Simulation summary

crystal, space group, case, theory, remark, defect formation energy [eV]
Ge5SiN8, I-4, "neutral H interstitial defect, 28 atoms per supercell, pure elements as reference", DFT-r2SCAN, doubtful: it includes the strain energy of another functional's geometry, 2.5
SnSiO4, C222_1, "neutral missing Si atom, 24 atoms per supercell, pure elements as reference", DFT-PBEsol, doubtful: it includes the strain energy of another functional's geometry, 14.3
ZrNb3C4, R-3m, "neutral B interstitial, 32-atom cell, from the pure elements", DFT-PBEsol, doubtful: it includes the strain energy of another functional's geometry, 3.1
Sr5Si3, I4/mcm, "neutral Si vacancy (8-fold site), 32-atom cell, Si-rich", DFT-PBEsol, -, 1.6
LaYAl2O6, R32, "neutral missing Y atom, 40 atoms per supercell, pure elements as reference", SevenNet-l3i5+D3(BJ) (machine-learned potential), -, 11.9
GeSi2C2Sn, I-4m2, "neutral Ge-on-Si antisite, 30-atom cell, from the pure elements", DFT-PBEsol, -, 0.5
LiCu3, I4/mmm, "neutral missing Li atom, 32-atom simulation cell, Li-rich chemical potentials", PET-OMat-S (machine-learned potential), -, 1.3
InGa3Al2N6, Cm, "neutral missing N atom (next to 1 Al, 1 Ga and 2 In), 36 atoms per supercell, pure elements as reference", WC, doubtful: it includes the strain energy of another functional's geometry, 2.6
GeSiCSn, P3m1, "neutral Ge-on-Si antisite defect, 36 atoms per supercell, pure elements as reference", PET-OMat-S (machine-learned potential), -, 0.4
Nb4CoP, P4/mcc, "neutral Nb vacancy, 24-atom cell, from the pure elements", PET-OMat-S (machine-learned potential), -, 2.9
NbWSTe3, P3m1, "neutral W vacancy, 24-atom cell, from the pure elements", rev-vdW-DF2, -, 3.0
FeSi-type osmium monosilicide, -, "neutral missing Os atom, 32-atom simulation cell, Si-rich chemical potentials", DFT-PBE, -, 0.0
MgZnAl4O8, F-43m, "neutral native O interstitial, 28 atoms per supercell, pure elements as reference", DFT-PBE, -, 2.6
TaNbC, P3m1, "neutral native Ta interstitial, 27 atoms per supercell, pure elements as reference", DFT-r2SCAN, -, 8.1
Hf4ZrNbN6, P3m1, "neutral missing Hf atom (site 4 of 4), 36 atoms per supercell, pure elements as reference", PET-OMAD-S (machine-learned potential), -, 2.5
InAlO3, R32, "neutral Al vacancy, 40-atom cell, from the pure elements", PBEsol+D3, doubtful: it includes the strain energy of another functional's geometry, 11.9